Calculated properties

Task: estimate the PBEsol on HSE06 geometries result for the Sn-In pair (SnSi–InSi) in elemental silicon (Si) (charge 0, spin 1/2, about C3v symmetry, nucleus: Sn with 3 Si at 2.52 Å and 1 In at 2.80 Å, part of the defect and with the most spin).
Answer: atomic spin population (Voronoi partitioning) 0.173 electrons